Computed values

tetragonal ordered Cs₀.₈K₀.₂Au (No. 123)
functional: DFT (PBEsol)
volume per atom: 35 Å³/atom

cubic tin(IV) oxide (No. 205), substitutional Ge on the Sn site, 1-in-16 replacement
functional: HSE06 hybrid DFT
lattice parameter a: 5.062 Å
mean dopant–neighbour distance over the 6 closest atoms: 1.945 Å
ΔV/V (per-atom volumes): -1.445 %

Co4PtNi2 (R3m), (11-20) surface, 6.4 Å film
functional: r2SCAN meta-GGA
remark: doubtful
spin polarization near EF: -69.18 %

monoclinic VTaC₂ (No. 12)
functional: HSE06 hybrid DFT
calculated energy band gap: 0.0 eV

monoclinic VMo₄ (No. 12), (010)-oriented surface, t_film = 6.6 Å
functional: r2SCAN meta-GGA
WF: 4.8 eV

trigonal Ru₃Ir₂Co (No. 164), (10-10)-oriented surface, t_film = 4.6 Å
functional: r2SCAN meta-GGA
WF: 4.8 eV

thortveitite-type indium pyrosilicate, substitutional Y on the In site, 1-in-8 replacement
functional: SevenNet-l3i5 (machine-learned potential)
energy of substitution: -5.3 eV

orthorhombic Mo₃Cr₁₃ (No. 38)
functional: r2SCAN meta-GGA
density of states within about 0.4 eV of the Fermi energy: 0.724 states/eV per atom

PtB (platinum monoboride), film, in (100) orientation,, thickness ≈ 8 Å, Ni substituted for the outermost Pt
functional: HSE12
WF: 4.8 eV

orthorhombic Cs₂As₃ (No. 69), substitutional Si on the As site (site 2 of 2), 1-in-18 replacement
functional: DFT-LDA
remark: doubtful: it includes the strain energy of another functional's geometry
energy of substitution: 0.9 eV

eulytine (bismuth orthosilicate), substitutional vanadium on the Si site, 1-in-6 replacement
functional: r2SCAN+D3(BJ)-ATM
energy of substitution: 1.8 eV

TaNiGa (F-43m), neutral Ga vacancy, 24-atom cell
functional: HSE06 hybrid DFT
remark: doubtful: the moment doesn't fit the electron count, so bands are partly filled on this k-mesh
calculated ε(lowest unoccupied) − ε(highest occupied): 0.000 eV
cell spin magnetic moment: 1.25 μ_B
max. atomic spin moment ms: 0.213 μ_B

tetragonal Zr₂TiGa₂ (No. 127)
functional: DFT (PBEsol)
elastic stiffness c13: 90.58 GPa
elastic stiffness c33: 173.6 GPa
elastic stiffness c44: 106.7 GPa
max. atomic spin moment ms: 0.591 μ_B
isotropic Poisson ratio (VRH): 0.239
longitudinal sound speed in the polycrystalline material: 5.834 km s⁻¹

orthorhombic RuSb (No. 62), (010)-oriented surface, t_film = 5.7 Å
functional: HSE06 hybrid DFT
WF: 4.6 eV

tetragonal V₃B₂ (No. 127), substitutional Ir on the vanadium site (12-fold site), 1-in-18 replacement
functional: TASK
density of states within about 0.4 eV of the Fermi energy: 0.385 states/eV per atom

FeRhPd (P4/nmm), (100) surface, 5.4 Å film
functional: DFT-LDA
remark: doubtful: the cells may differ in a second way, such as a distortion that only some of them made, so their differences needn't come from the stated change
WF: 4.7 eV